DFT results

At the r2SCAN level, W31Sn (space group Fm-3m) shows a crystal density of 18.86 g/cm3, an energy relative to competing phases of 52 meV per atom, an E_coh per atom of 7.77 eV/atom and a DOS at EF of 0.34 per eV per atom. According to r2SCANh, SnGe7Si16S48 (space group C2) has a cell volume per atom of 22.9 Å³ per atom. According to r2SCAN, ordered Zr0.25Ti0.75N (space group Cmmm) has an elongation ratio of the Wulff shape of 1.03, a flatness of the equilibrium crystal habit of 1, a ⟨γ⟩_Wulff of 1.465 J/m², an energy of formation of a 5 nm nanocrystal of -1.754 eV/atom and a sphericity of the Wulff shape of 0.81. At the r2SCAN level, the (01-12) face of Sr3Sc4O9 (space group R3) (remark: with the H2O split) shows an adsorption energy of H2O at a cation site of -1.96 eV and a CO adsorption energy minus H2O adsorption energy on a metal/metalloid cation of 1.58 eV. According to HSE06, BiTiO3Br (space group C2/m) has a calculated minimum vertical gap between the valence and conduction bands of 3.49 eV and a bandgap calculated with spin–orbit coupling (SOC) of 2.97 eV. According to r2SCAN+U, Ba16Mn7CrO32 (space group C2/m) has a cell volume per atom of 14.8 Å³ per atom. At the derived from HSE06, and from the study of doping limits (r2SCAN, against HSE06's band edges) level, LaYO3 (space group Ibca) shows an energy difference between the n-type and p-type doping limits of 4.24 eV. At the the study of a defect (r2SCAN+rVV10, against HSE06's band edges) level, Mg in an interstitial position in wurtzite InP shows an E_form (mid-gap Fermi level, growth conditions favoring the defect) of 1.50 eV and a formation energy of the interstitial with the Fermi level at midgap, referenced to the pure element of 0.61 eV. According to r2SCAN, a neutral Ga vacancy in Sc3Ga5O12 (space group Cm) has a vacancy-induced Δμ_tot of 1 μB. At the r2SCANh level, ordered MgSnSb0.0625P1.9375 (space group C2) shows a bandgap calculated with spin–orbit coupling (SOC) of 2.12 eV, a crystal density of 3.48 g/cm3 and an energy relative to competing phases of 8 meV per atom. According to r2SCAN, ZrBeB (space group P-6m2) has a crystal density of 5.24 g/cm3, an energy relative to competing phases of 19 meV per atom and a DOS at EF of 0.35 per eV per atom. According to r2SCAN+U, a neutral vanadium vacancy in VP2O7 (space group P21) has a vacancy-induced Δμ_tot of -5 μB. At the r2SCAN with independent particles and HSE06's gap, at 589 nm level, Cs2Ag2ZrTe4 (space group C222) (gap: HSE06, wavelength: 589, thickness: 500) shows a sub-direct-gap refractive index n(589 nm) of 2.86 and a double refraction at 589 nm (if that is longer than the direct-gap wavelength) of 0.052. At the HSE06 level, AgIn2PSe2 (space group I-4m2) shows a calculated minimum vertical gap between the valence and conduction bands of 0.86 eV and a bandgap calculated with spin–orbit coupling (SOC) of 0.79 eV. According to the study of adsorption in BEEF-vdW (on RPBE's structures), the (102) surface of Fe2GaSi (space group P4/mmm) has a σ_BEEF-vdW(ΔE_ads(O)) of 0.28 eV, a σ_BEEF-vdW(ΔE_ads(C)) of 0.39 eV and a BEEF-vdW error estimate for the adsorption energy of carbon relative to that of oxygen of 0.55 eV. At the r2SCAN level, Ba4ZnO (space group Cmcm) shows a cell volume per atom of 44.9 Å³ per atom. According to HSE06, SrAu2SiSe4 (space group I222) has a calculated energy band gap of 1.34 eV. According to r2SCAN, the (111) face of In2Ti2O7 (space group C2/m) has an IP of 7.09 eV. According to HSE06, CdGa2SnN4 (space group I-42m) has a calculated minimum vertical gap between the valence and conduction bands of 1.37 eV. At the r2SCAN level, the (101) face of Sc4NiIr3 (space group I4/mmm) shows a specific surface energy of 1.91 J/m². At the r2SCAN+rVV10 level, BaTe2 (space group I4/mcm) shows a ΔE for the lowest-energy site swap of two unlike atoms of 3.44 eV. According to r2SCANh, monoclinic Ga2S3 (space group Cc) has a calculated energy band gap of 3.00 eV. Experimentally, it has a band gap of 3.2 eV. According to r2SCAN, the (20-21) surface of HoMn6Ge6 (space group P6/mmm) has a specific surface energy of 1.44 J/m². At the r2SCAN, against HSE06's band edges level, a Pb atom occupying a Bi lattice site in Bi3Al5O12 (space group Ia-3d) shows an acceptor ionisation energy (EA − EV) of 1.24 eV and a distance of the deepest charge transition level from the closer band edge of 1.24 eV.